Computed values

compound, space group, functional, N(EF) [per eV per atom]
Fe2Ni5Pt4, C2/m, r2SCAN, 0.83
Rh4Pd2Sn2B, I4/mmm, r2SCAN, 0.73
Ac3Ni2MnO9, P-3m1, r2SCAN+U, 0.068
NbMoRhPt, Pmmm, r2SCAN, 0.48
LaY3Pt8, P3m1, r2SCAN, 0.49
NbMoFe4, F-43m, r2SCAN, 0.66
Li2Mg6Pd, P-3m1, r2SCAN, 0.32
CrPd14Cu, P4/mmm, r2SCAN, 1.34
AgAu4Bi, F-43m, r2SCAN, 0.29
ScMnP, P-62m, r2SCAN, 0.32
NiSnSe, Pca21, r2SCAN, 0.12
K2AgGeBr6, P21/c, r2SCAN+rVV10, 0.18
Mg5Rh3, Cmmm, r2SCAN, 0.22
Ni6CuZn5, Immm, r2SCAN, 0.28
Ag2Ga, Cmc21, r2SCAN, 0.24
Zr2CuZn16, R3m, r2SCAN, 0.21
Cr2RhN, P-6m2, r2SCAN, 0.66
SrCaZnGa, Amm2, r2SCAN, 0.76
La2MgPd5, I4mm, r2SCAN, 0.43
CaCuZn6, P4/mmm, r2SCAN, 0.38
Ca2RhZn6, P-3m1, r2SCAN, 0.37
Mg5Pd2Ga5, C2/m, r2SCAN, 0.27
La2PtAu3, Pmm2, r2SCAN, 0.59
Rh3InC, Pm-3m, r2SCAN, 0.17